Computed values

When an ordered monolayer of the alcohol C4H10O (R-OH → RO* + H*, R = butyl, H* on a surface anion) on bare tetragonal SrTiO3(001), SrO-ended (3.3 molecules per nm², 1 per cell) is calculated with rev-vdW-DF2 (remark: this kind of calculation missed its lab check; such tilts were far too large), the chain tilt with respect to the substrate normal is 83 degrees.
We ran rev-vdW-DF2 on an ordered monolayer of the phosphonic acid C10H6F17O3P (R-PO(OH)2 → RPO3* + H2, R = 1H,1H,2H,2H-perfluorodecyl) on adsorbate-free Ag(111) surface (2.32 molecules per nm², 1 per cell) (remark: this kind of calculation missed its lab check; such tilts were far too large) and found that its chain tilt with respect to the substrate normal is 57 degrees.
We ran rev-vdW-DF2 on an ordered monolayer of the thiol C12H23F3S (R-SH → RS* + H*, R = 12,12,12-trifluorododecyl, H* on a surface anion) on bare rutile TiO2(110) (2.61 molecules per nm², 1 per cell) (remark: this kind of calculation missed its lab check; sensitive to the slab's thickness; such tilts were far too large) and found that its chain tilt with respect to the substrate normal is 62 degrees.